First-principles data

Li4ZrS3O (space group Cmc21) (-0.8% uniaxial strain along [100]) was studied in PET-MAD-S 1.6 (machine-learned potential), where its strain-induced change in total energy equals 0.197 meV atom⁻¹ and its σ (uniaxial, tension positive) equals -0.440 GPa. ordered Hf0.6Zr0.4S2 (space group P-3m1, no. 164) (+4.5% shear, axes [1-100] and [11-20]) was studied in HSE06@PBE, where its calculated lowest direct band-gap energy E_dir equals 2.362 eV. NiAs-type RhBi was studied in DFT-PBE, where its calculated density equals 11.99 g/cm³, its nearest-neighbor distance averaged over all atoms equals 2.803 Å, its a-axis length equals 4.177 Å, its unit cell dimension c equals 5.717 Å and its mean Bi-site bond distance (CN = 6) equals 2.803 Å. Measurements on RhBi (P63/mmc) find a density of 12.65 g/cm³ (pycnometric) and a = 4.075, c = 5.669 Å (NiAs type). TaWC2 (space group P4/mmm, no. 123) was studied in DFT-PBE, where its incompressibility equals 345 GPa.